We ran finite-field PBEsol on those unreacted O-H bonds that were held in place (5 per cell) around the step O-H* + SiMe3(NMe2) → O-SiMe3* + HNMe2 on amorphous HfO2 surface carrying 6.7 × 10¹⁴ OH/cm² (supercell cross-section 1.2 nm²) (remark: not checked against measurements; one small patch, and a learned potential made the glass; the product may have lower forms; each bond is taken as a local mode) and found that its summed infrared intensity of their stretches (after the step, field normal to the surface) is 375 km/mol.
When monolayer WSe2 on a polar monolayer of CuBiP2Se6 (2×2 on 1×1 cells, the polar layer strained to fit, the polar layer's dipole away from WSe2, which lies on its side without the Cu) is calculated with rev-vdW-DF2 (remark: not checked against measurements), the valence band offset (WSe2's edge minus the polar layer's) is 0.666 eV and the valence band edge of WSe2 relative to the vacuum below the polar layer is -5.028 eV.
When the reaction Fe* + 2 Cl* + HI(g) → Fe vacancy + FeClI(g) + HCl(g) at a top Fe atom (originally bonded to 5 Cl) on FeCl2 (10-14) (1.50 nm^2 surface supercell) is calculated with r²SCAN+rVV10 (remark: this method missed its lab check on which materials etch; includes a rearrangement of the surface; the vacancy's form may be peculiar to r2SCAN+rVV10), the overall reaction energy per atom removed is 2.32 eV.
When a C atom (in C2H6InO3; bonded to 3 H and In) of the adsorbed product of the step O-InMe2* + O3 → O-InMe(CH2-OOOH)* (earlier: InMe3 binds at O-H and loses Me as CH4) on hydroxylated (111) surface of bixbyite-type In2O3 with a bridging OH coverage of 3.4 nm⁻² (θ = 0.56 nm⁻²) is calculated with HSE06 ΔSCF on r²SCAN+rVV10 geometries (remark: not checked against measurements; the product may have lower forms), the core-level C 1s binding-energy shift (relative to C bonded to 3 H and In in gaseous InMe3) is -0.52 eV.
We ran BEEF-vdW + harmonic transition-state theory on rescaled rev-vdW-DF2 geometries and vibrations on outward F diffusion at IrSi(011) (Si-terminated) (b < a < c setting, F coverage 1.3 nm⁻², lowest-energy site ≤ 2.15 Å deep → lowest-energy surface site) (remark: not checked against measurements; a host atom moved far off its site; the saddle leads to a state with a displaced host atom) and found that its log10 of the rate constant in s⁻¹ (200 °C) is -2.5, its log10 of the rate constant in s⁻¹ (300 °C) is 0.2 and its log10 of the rate constant in s⁻¹ (400 °C) is 2.0.
We ran HSE06 hybrid DFT on a V_N–Cl complex near the Si(001)/Si2N2O interface (distance from interface 1 into the Si: 0.2 Å) (remark: one site in one model) and found that its net spin moment (charge state +1) is 1 μB, its length of the Cl atom's shortest bond, to Si (charge state +1) is 2.119 Å, its intrinsic atomic orbital (IAO) charge of the Cl atom (charge state +1) is -0.11 e and its largest Hirshfeld spin of one atom, on Si (charge state +1) is 0.35 μB.
We ran r²SCAN+rVV10 on the reaction Sn-O + HCl → Sn-Cl + H-O of one molecule with one Sn-O bond in non-crystalline SnO2 (attack on the Sn of an SnO5 unit at one 2.05 Å bond chosen for a low saddle point, leaving O shared by 3 Sn at 106° and 126° to that bond) (remark: a learned potential made the glass; other bonds change too; the molecule falls apart with no barrier; the attacked bond doesn't fully break) and found that its zero-point correction to the reaction energy (from the free gas and the empty glass) is 0.17 eV.
We ran r²SCAN+rVV10 on the etch step (*Ge)2(*GeF)GeF + MeOH(g) → (*Ge)2(*GeF)Ge(OCH3) + HF(g) (MeOH replacing F) on F-terminated Ge(100)-(2×1) (one F per dimer atom) (supercell cross-section 1.28 nm²) and found that its change in the cell's outward dipole (at the transition state, from the surface before the step) is 0.70 e Å, its Hirshfeld charge of the reacting Ge atom (at the transition state) is 0.21 e, its Hirshfeld charge of the reacting F atom (at the transition state) is -0.29 e, its Hirshfeld charge of the reacting O atom (at the transition state) is -0.11 e, its Hirshfeld charge of the reacting H atom (at the transition state) is 0.14 e and its change in the cell's outward dipole (after the step, with any gaseous product gone, from the surface before the step) is 0.37 e Å.
When an ordered monolayer of the thiol C11H22S (R-SH → RS* + ½ H2, R = undec-10-enyl) on bare Cu(100) surface (molecules packed at 3.94 per nm², 1 to a cell) is calculated with r²SCAN+rVV10 on rev-vdW-DF2 geometries (remark: not checked against measurements), the work function of the uncoated surface is 4.66 eV.
When polar o-Hf0.75Zr0.25O2 with 12.5% of the cations replaced by Y and 3.12% of the O sites left vacant as compensation (σ = 0, Hf21Zr7Y4O62 SQS (one configuration), homogeneous P reversal through Pbcm, O anions traversing the metal planes) is calculated with GGA-PBEsol (remark: the same calculation in r2SCAN+rVV10 missed its lab check; real films switch at far lower fields), the intrinsic coercive field from the path's steepest slope (forward) is 23.0 MV/cm and the intrinsic coercive field from the path's steepest slope (backward) is 30.3 MV/cm.
We ran r2SCAN meta-GGA on an O atom (bonded to 2 In and 1 Ga; 2.63 Å from the defect) at an O vacancy holding two H (charge +2; as one H on metal and a hydroxyl; the missing O was bonded to 2 In and 2 Ga; nearest metals Ga at 2.0 Å, In at 2.3 Å, Ga at 2.3 Å, In at 3.0 Å and In at 3.3 Å) in a-In-Ga-O (cation ratio In:Ga = 1:1) (remark: not checked against measurements; a learned potential made the glass; without the cell's charged background, about 0.2 eV higher per unit of positive charge; with the core hole its sign may differ) and found that its initial-state O 1s binding-energy shift (relative to its element's mean in the defect-free film) is 0.04 eV and its initial-state O 1s binding-energy shift (relative to the same atom without the defect) is 0.25 eV.
When B1-phase GaN with Be occupying 12.5% and Ti occupying 12.5% of cation sites (cell and ions relaxed to zero stress, single Ga36Be6Ti6N48 SQS cell) is calculated with HSE06 on r²SCAN+rVV10 geometries (remark: the same calculation in r2SCAN+rVV10 missed its lab check), the energy relative to the wurtzite phase is 720.5 meV per formula unit.
When the gas-phase protolysis Ti(N(CH3)2)3Cp + CH3OH → Ti(N(CH3)2)2(CH3O)Cp + HN(CH3)2 is calculated with r²SCAN-D4//ωB97X-D3(BJ) (remark: the same calculation in ωB97M-V missed its lab check on transition metals' reaction enthalpies), the reaction enthalpy at 298 K is -71.5 kJ/mol.
We ran r2SCAN meta-GGA on an O atom (bonded to 1 In, 1 Ga and 2 Zn; 3.07 Å from the defect) at interstitial H (charge -1; as H on metal; nearest metals In at 1.7 Å, Ga at 2.6 Å, In at 2.7 Å, Ga at 2.8 Å and Zn at 2.8 Å) in a-InGaZnO (In:Ga:Zn = 1:4:1) (remark: not checked against measurements; a learned potential made the glass; usually not the lowest form at this charge; without the cell's charged background, about 0.2 eV higher per unit of positive charge; with the core hole its sign may differ) and found that its initial-state O 1s binding-energy shift (relative to its element's mean in the defect-free film) is -0.21 eV and its initial-state O 1s binding-energy shift (relative to the same atom without the defect) is -0.04 eV.
We ran r2SCAN meta-GGA on an H on metal at an O vacancy holding two H (charge 0) in a-Ga-Zn-O (cation ratio Ga:Zn = 1:5) (remark: such values missed their lab check, which had only other elements; a learned potential made the glass; most sites include a lasting rearrangement of the glass) and found that its size of the quadrupole coupling C_Q of ²H (mean over the 4 sites where it's bonded to 3 Zn) is 0.048 MHz.
When antipolar o-HfO2 (Pbca) with Ti substituted at 6.25% of the cation sites (epitaxial constraint: polar phase (001), biaxial strain +1%, orientation of lowest energy for this phase, 1 SQS, Hf30Ti2O64) is calculated with DFT-LDA (remark: not checked against measurements), the shortest edge of the pseudocubic cell is 4.894 Å, the middle edge of the pseudocubic cell is 5.008 Å and the longest edge of the pseudocubic cell is 5.222 Å.
When an In atom (bonded to 6 O; 2.65 Å from the defect) at interstitial H (charge -1; as H on metal; nearest metals In at 1.9 Å, In at 2.0 Å, In at 2.7 Å, In at 2.9 Å and In at 3.5 Å) in a-InGaZnO (In:Ga:Zn = 4:1:1) is calculated with HSE06 on r²SCAN geometries (remark: such values missed their lab check, which had only other elements; a learned potential made the glass; usually not the lowest form at this charge), the quadrupole coupling C_Q of ¹¹⁵In is 96 MHz.
When an O atom (bonded to 2 Ga at 1.77 to 1.78 Å) in amorphous Ga-Zn oxide (Ga:Zn = 1:1) (defect-free, quenched sample 8) is calculated with LAK on r²SCAN geometries (remark: such values missed their lab check; a learned potential made the glass), the quadrupole coupling C_Q of ¹⁷O is -5.78 MHz.
When SiH3Cl* → SiH2Cl* + H* on CoSi(100) (Co/Si-terminated) with 1.3 nm⁻² of preadsorbed N,N'-diisopropylacetamidinate (1.56 nm² cell, iPr-amd: N,N'-diisopropylacetamidinate) is calculated with r²SCAN+rVV10//rev-vdW-DF2 (remark: the same calculation in rev-vdW-DF2 missed its lab check on clean surfaces' barriers; the slab's lower magnetic state isn't used; the clean surface's value is doubtful; the clean surface's cell may differ in width), the energy of the transition state less that on the clean surface, both relative to the gas is -0.18 eV.
When the gas-phase protolysis In(CH3)2I + HI → In(CH3)I2 + CH4 is calculated with PW6B95-D3(BJ)//ωB97X-D3(BJ), the reaction enthalpy at 298 K is -165.0 kJ/mol.
When a Cl atom (in Cl5W; bonded to W; Cl-W 2.27 Å; one of 2 alike) of reacted WCl6 (split into Cl5W (on Co and Si) and Cl (on Si)) on adsorbate-free CoSi2(111) cut to expose an intact Si-Co-Si sandwich layer (θ = 0.91 nm⁻²) is calculated with r²SCAN ΔSCF on r²SCAN+rVV10 geometries (remark: its lab check passed, but had no case like this; other products may be lower), the core-level Cl 2p3/2 binding energy (from the Fermi level, calibrated to one measured line) is 197.95 eV.
We ran r²SCAN+rVV10 on rearranged bare β-Si3N4(0001) after HF adsorption to a coverage of 0.7 nm⁻² (1.50 nm^2 surface supercell) and found that its number of broken back bonds in the cell is 0.
We ran DD-r²SCAN + one-dimensional multiphonon theory with HSE06 coupling on Cl on C's site next to vanadium (V, which isn't a vacancy) on Si's site in 4H-SiC (space group P63mc) (on the quasi-cubic site of C and the quasi-cubic site of Si, net spin 1 μB at charge +3 and 2 μB at charge +2) (remark: other routes probably dominate; the repulsion is overstated; such values missed their lab check badly, and real capture can be far faster) and found that its direct multiphonon capture cross-section at 300 K (hole capture at charge +2) is 3.4e-22 cm².
When a free-standing (010) film of 6 cation layers cut from brookite (Pbca) TiO2 (indexed on a 9.2 × 5.4 × 5.1 Å cell, with 2 HF taken up on each face per 47 Å² cell) is calculated with r²SCAN on r²SCAN+rVV10 geometries (remark: not checked against measurements; these methods wrongly put other TiO2 phases below rutile), the energy relative to the bulk rutile (P42/mnm) phase and free HF at 0 K is -27.3 meV per cation and the energy of the crystal that it was cut from relative to the bulk rutile (P42/mnm) phase is -28.7 meV per cation.